r²SCAN gives trigonal Fe₅Co [No. 164] a d ln M/d ln V of 0.63 and a bulk modulus of elasticity of 173 GPa. r2SCAN+U+rVV10 gives monoclinic KV₂Br₆ [No. 12] a d ln M/d ln V of 0.03 and a bulk modulus of elasticity of 17.0 GPa. r²SCAN predicts that tetragonal ScTi₂InC [No. 123] has a d ln M/d ln V of 3.88 and a bulk modulus of elasticity of 132 GPa. r²SCAN predicts that tetragonal Ti₈Zn [No. 139] has a d ln M/d ln V of 7.36 and a bulk modulus of elasticity of 99.3 GPa.